First-principles data

MnSeTe4Zn4 (I-4) / DFT-r2SCAN / theoretical band gap E_g: 1.52 eV
YAM (Al2O9Y4) / DFT-HSE06 / theoretical band gap E_g: 6.03 eV